Simulation summary

With BEEF-vdW on rev-vdW-DF2 geometries, we obtain for an ordered monolayer of the phosphonic acid C6H7O3P (R-PO(OH)2 → RPO3* + H2, R = phenyl) on bare W(110) (4.04 molecules per nm², 2 per cell) (remark: this kind of calculation missed its lab check; such changes were mostly too negative) a WF shift vs. uncoated substrate of -1.69 eV.